Calculated properties

According to r2SCAN, the (121) Zn6Ag6Nd surface (space group Immm) has a γ_surf of 1.13 J/m².

At the rev-vdW-DF2 level, CrSe2 (space group P-3m1) (remark: the magnetic order is undecided) shows a maximum magnetic moment on an individual atom of 2.39 μ_B, a μ_0M_s of 0.43 T, an abs(P(E_F)) of 69 % and an energy change from FM to the most stable non-FM ordering of 1 meV per magnetic atom.

At the HSE06 level, CdTeO4 (space group P2/c) shows a magnetic moment per atom of 0.00 μB per atom.

According to HSE06, Sr8P5F (space group I-4) has a computed electronic band gap of 1.70 eV.

At the r2SCAN+rVV10 level, Sc6CoYBr12 (space group R-3) shows an average volume per atom of 26.7 Å3/atom.

At the r2SCAN+rVV10 level, Er3TlTe2 (space group C2/m) shows an average volume per atom of 28.4 Å3/atom.

At the a search for surface states (r2SCAN) level, Ga3ZnON3 (space group P1) (remark: may differ on a face or cut of like energy) shows a computed E_g(surface, semilocal) of 1.44 eV.

At the r2SCAN level, OsCr7N16 (space group Pm) shows a density ρ of 6.62 g/cm³, an energy relative to competing phases of 310 meV/atom, a cohesive energy of 4.75 eV atom⁻¹ and a DOS at the Fermi level of 0.21 per eV per atom.

According to r2SCAN, InSc2Te4 (space group Cmcm) has an average volume per atom of 29.8 Å3/atom.

According to r2SCAN, a neutral S vacancy in LaCuTeS (space group P21/c) (S-rich) has a defect formation enthalpy ΔH_f of 4.06 eV.

At the r2SCAN level, the (100) NaB6 surface (space group Pm-3m) shows a vacuum work function of 2.68 eV.

At the r2SCAN level, the (102) Pt3Hf surface (space group Pmmn) shows a vacuum work function of 4.83 eV.

According to r2SCAN, the (11-20) WTi2 surface (space group P-3m1) has a γ_surf of 2.33 J/m².

At the r2SCAN level, the (105) surface of Sm5Zn4In (space group P4/mmm) shows a vacuum work function of 3.47 eV.

At the r2SCAN level, the (011) IrVHf surface (space group Cmcm) shows a γ_surf of 2.70 J/m².

At the the study of doping limits (r2SCAN, against HSE06's band edges) level, MgLi2Si (space group P-43m) shows an n-type doping limit below the conduction band minimum of 0.54 eV and a p-type doping limit above the VBM of -0.20 eV.

According to r2SCAN+rVV10, Ag2InGaO4 (space group P-3m1) has an average volume per atom of 13.2 Å3/atom.

At the r2SCAN+rVV10 level, the (110) Zr4ScTe4 surface (space group I4/m) shows a vacuum work function of 3.64 eV.

At the r2SCAN level, PbPd6Li (space group P63/mmc) shows a shear modulus G of 21 GPa and a Young's modulus of 60 GPa.

According to r2SCAN, AlRu32Mg31P32 (space group Cm) has a magnetic moment per atom of 0.00 μB per atom.

At the r2SCAN+rVV10 level, AgGd2Si3 (space group Fddd) shows an average volume per atom of 20.0 Å3/atom.

At the r2SCAN level, Sc2GeO2 (space group I4/mmm) shows a magnetic moment per atom of 0.00 μB per atom.

According to the study of adsorption in HSE06 (starting from r2SCAN+rVV10's structures), the (001) PtSbI surface (space group Pmmn) (slab: large) has a ΔE_ads(CO) at the HSE06 level of 0.04 eV.

At the r2SCAN level, SnNi2La2 (space group Immm) shows a density ρ of 7.66 g/cm³, an energy relative to competing phases of 47 meV/atom, a cohesive energy of 4.60 eV atom⁻¹ and a DOS at the Fermi level of 0.45 per eV per atom.